First-principles data

When Ga₄SnS₇ in Pc is calculated with HSE06, the calculated minimum direct band gap is 3.45 eV, the bandgap calculated with spin–orbit coupling (SOC) is 3.24 eV and the calculated direct gap E_g,dir with spin-orbit coupling included is 3.45 eV. Experiment gives it a band gap of 3.1 eV (monoclinic).

When AgBi₃O₄Cl₂ in Amm2 is calculated with HSE06, the calculated minimum direct band gap is 3.11 eV, the bandgap calculated with spin–orbit coupling (SOC) is 2.83 eV and the calculated direct gap E_g,dir with spin-orbit coupling included is 2.84 eV.

We ran r2SCAN on ZnPtIrO₆ in P3̄1c and found that its calculated minimum direct band gap is 0.34 eV and its bandgap calculated with spin–orbit coupling (SOC) is 0.22 eV.

When Tl₃Pb₂TaS₆ in C2/m is calculated with HSE06, the calculated minimum direct band gap is 1.61 eV, the bandgap calculated with spin–orbit coupling (SOC) is 1.39 eV and the calculated direct gap E_g,dir with spin-orbit coupling included is 1.45 eV.

We ran HSE06 on Rb₂NaNpCl₆ in P2₁/c and found that its calculated minimum direct band gap is 3.82 eV.

When SrIrF6 in Fm-3m is calculated with HSE06, the calculated minimum direct band gap is 2.06 eV.

We ran r2SCAN on La3NiFeS7 in P63 and found that its calculated minimum direct band gap is 1.44 eV.

We ran HSE06 on V₂Se₉ in C2/c and found that its calculated minimum direct band gap is 1.75 eV.

When K₆YbBr₈ in Fm3̄m is calculated with r²SCAN+rVV10, the calculated minimum direct band gap is 0.56 eV and the bandgap calculated with spin–orbit coupling (SOC) is 0.11 eV.

When ZrS in I4₁md is calculated with HSE06, the calculated minimum direct band gap is 0.45 eV, the bandgap calculated with spin–orbit coupling (SOC) is 0.29 eV and the calculated direct gap E_g,dir with spin-orbit coupling included is 0.38 eV. Experiment gives ZrS (NaCl type, Fm-3m) a band gap of 0 eV (a metal, no gap).

We ran HSE06 on NaBaBi in P6̄2m and found that its calculated minimum direct band gap is 0.90 eV, its bandgap calculated with spin–orbit coupling (SOC) is 0.45 eV and its calculated direct gap E_g,dir with spin-orbit coupling included is 0.45 eV.

We ran HSE06 on LaCuNb₂O₇Cl in P4/mmm and found that its calculated minimum direct band gap is 2.52 eV.

We ran HSE06 on Cs₂Re₂S₅ in R3̄c and found that its calculated minimum direct band gap is 1.79 eV, its bandgap calculated with spin–orbit coupling (SOC) is 1.68 eV and its calculated direct gap E_g,dir with spin-orbit coupling included is 1.68 eV.

We ran HSE06 on C₁₉H₂₄N₄O₃ in P1 and found that its calculated minimum direct band gap is 4.10 eV and its bandgap calculated with spin–orbit coupling (SOC) is 3.97 eV.

When EuLu₂Te₄ in P2/m is calculated with HSE06, the calculated minimum direct band gap is 0.82 eV.

When AlBr₂Cl in Amm2 is calculated with HSE06, the calculated minimum direct band gap is 4.57 eV and the bandgap calculated with spin–orbit coupling (SOC) is 4.31 eV.

We ran HSE06 on AcGaHfO5 in C2/c and found that its calculated minimum direct band gap is 5.58 eV, its bandgap calculated with spin–orbit coupling (SOC) is 5.50 eV and its calculated direct gap E_g,dir with spin-orbit coupling included is 5.50 eV.

When LiPaNSe in R-3m is calculated with HSE06 (remark: HSE06's gap comes out well under the semilocal one, so its electrons may have settled in another state), the calculated minimum direct band gap is 0.24 eV.

When K₃Ce₂TiS₆ in C2/m is calculated with HSE06, the calculated minimum direct band gap is 2.25 eV.

We ran HSE06 on lammerite-β (Cu₃(AsO₄)₂) in P2₁/c and found that its calculated minimum direct band gap is 3.60 eV.

We ran HSE06 on Sr2CeYCu2RuO10 in I4mm and found that its calculated minimum direct band gap is 1.25 eV.

When Rb₂VCl₄ in I4/mmm is calculated with r²SCAN+U+rVV10, the calculated minimum direct band gap is 2.97 eV.

We ran r2SCAN on Li2La3CmSb2O12 in P1 and found that its calculated minimum direct band gap is 4.39 eV.

When C₁₂H₁₆N₂O₄S₂ in P2₁ is calculated with HSE06, the calculated minimum direct band gap is 3.65 eV and the bandgap calculated with spin–orbit coupling (SOC) is 3.61 eV.

We ran r²SCAN+rVV10 on C₁₁H₉N₅S in P1̄ and found that its calculated minimum direct band gap is 1.76 eV.

We ran HSE06 on KSbF₅ in Cm and found that its calculated minimum direct band gap is 5.05 eV, its bandgap calculated with spin–orbit coupling (SOC) is 4.71 eV and its calculated direct gap E_g,dir with spin-orbit coupling included is 5.05 eV.

We ran HSE06 on FePO₄·2H₂O in P2₁/c and found that its calculated minimum direct band gap is 4.07 eV.

When LiCdScF₆ in P3̄1c is calculated with HSE06, the calculated minimum direct band gap is 7.76 eV and the bandgap calculated with spin–orbit coupling (SOC) is 7.70 eV.

When Sr₄FeSbO₈ in Cmmm is calculated with HSE06, the calculated minimum direct band gap is 3.69 eV and the bandgap calculated with spin–orbit coupling (SOC) is 3.62 eV.

We ran HSE06 on Cs₂Sc₂US₆ in C2/m and found that its calculated minimum direct band gap is 2.57 eV.

When Bi₆PuO₁₂ in P1̄ is calculated with r²SCAN+U, the calculated minimum direct band gap is 1.55 eV and the bandgap calculated with spin–orbit coupling (SOC) is 1.47 eV.

We ran GW (G0W0 from r²SCAN) on spinel ZnCr₂O₄ and found that its calculated minimum direct band gap is 3.94 eV, its bandgap calculated with spin–orbit coupling (SOC) is 3.94 eV, its spectral weight of the quasiparticle peak at the VBM is 0.72 and its quasiparticle weight at the conduction band minimum is 0.74.